First-principles data

compound	symmetry	theory	volume [Å³ per atom]
Rb3CuCl5	Ibam	r2SCAN+rVV10	29.4